First-principles data

DFT-r2SCAN run on Ca₂Rh₄AuSb₃ (#115), 121Sb Mössbauer effect finished: mean isomer shift against InSb = 1.69 mm/s
r²SCAN+rVV10 run on Ba₂MgIn₂Sb₄ (#12), 121Sb Mössbauer effect finished: mean isomer shift against InSb = -0.27 mm/s